PBEsol predicts that Ra2ZrSnO6 in Fm-3m has a Hill-averaged Poisson ratio of 0.248, a polycrystalline longitudinal elastic wave velocity vl of 5.725 km s⁻¹, a polycrystalline transverse sound velocity of 3.312 km s⁻¹ and a Debye temperature (elastic) of 446.8 K.